Computed values

With r2SCAN+rVV10, we obtain for Li on As's site in As2Se3 (C2/m) (on the 4i site with 6 Se neighbours at a mean 2.68 Å) a distance from the Li atom to its nearest neighbour, Se (charge 0) of 2.56 Å, a displacement of the Li atom from the lattice site (charge 0) of 0.38 Å, a distance from the Li atom to its nearest neighbour, Se (charge -2) of 2.60 Å and a displacement of the Li atom from the lattice site (charge -2) of 0.05 Å.